When monoclinic ordered Cd$_{0.5}$Zn$_{0.5}$Te (Cm) is calculated with r²SCAN+rVV10 and r²SCAN, the stiffness coefficient c$_{44}$ is 22.3 GPa, the stiffness coefficient c$_{55}$ is 19.2 GPa, the stiffness coefficient c$_{66}$ is 13.7 GPa, the stiffness coefficient c$_{15}$ is 2.2 GPa, the stiffness coefficient c$_{25}$ is 5.2 GPa and the stiffness coefficient c$_{35}$ is -7.7 GPa.
We ran r²SCAN+rVV10 and r²SCAN on BiO(NO3) (Aem2) and found that its stiffness coefficient c$_{44}$ is 15.3 GPa, its stiffness coefficient c$_{55}$ is 24.8 GPa and its stiffness coefficient c$_{66}$ is 25.6 GPa.
We ran r²SCAN+rVV10 and r²SCAN on monoclinic In$_{3}$AsTeSe$_{2}$ (Cm) and found that its stiffness coefficient c$_{11}$ is 66.9 GPa, its stiffness coefficient c$_{12}$ is 13.6 GPa, its stiffness coefficient c$_{13}$ is 18.9 GPa, its stiffness coefficient c$_{22}$ is 69.3 GPa, its stiffness coefficient c$_{23}$ is 19.2 GPa and its stiffness coefficient c$_{33}$ is 48.6 GPa.
We ran r²SCAN+U and HSE06 on rhombohedral CoIn$_{2}$SnO$_{6}$ (R3) and found that its stiffness coefficient c$_{15}$ is -3.0 GPa.
When MgCdS2 (Pna21) is calculated with DFT-r2SCAN, the stiffness coefficient c$_{11}$ is 86.8 GPa, the stiffness coefficient c$_{12}$ is 50.4 GPa, the stiffness coefficient c$_{13}$ is 43.6 GPa, the stiffness coefficient c$_{22}$ is 86.5 GPa, the stiffness coefficient c$_{23}$ is 43.6 GPa and the stiffness coefficient c$_{33}$ is 93.1 GPa.
We ran DFT-r2SCAN on monoclinic SrCaMgSi$_{2}$O$_{7}$ (P2$_{1}$) and found that its stiffness coefficient c$_{46}$ is 1.9 GPa.
We ran r²SCAN+rVV10 and PBEsol+U on CuMnInTe3 (Cm) and found that its stiffness coefficient c$_{11}$ is 79.2 GPa, its stiffness coefficient c$_{12}$ is 29.2 GPa, its stiffness coefficient c$_{13}$ is 36.2 GPa, its stiffness coefficient c$_{22}$ is 75.1 GPa, its stiffness coefficient c$_{23}$ is 38.4 GPa and its stiffness coefficient c$_{33}$ is 71.2 GPa.
When α-quartz beryllium fluoride is calculated with DFT-r2SCAN, the stiffness coefficient c$_{11}$ is 49.6 GPa, the stiffness coefficient c$_{12}$ is 9.9 GPa, the stiffness coefficient c$_{13}$ is 8.1 GPa, the stiffness coefficient c$_{33}$ is 66.7 GPa, the stiffness coefficient c$_{44}$ is 34.4 GPa and the stiffness coefficient c$_{14}$ is -8.7 GPa.